DFT results

[DFT-HSE06] NH₂ added to a Si dangling bond backed by two N and one O, near the interface between Si₄O₅N₂ and the (001) face of Si, 4.1 Å into the amorphous Si4O5N2 from interface 1 (remark: one site in one model; shallow levels aren't counted; a lower structure may be missing; the passivant also bonds to other atoms): stable charge across the gap of Si = 0.00 e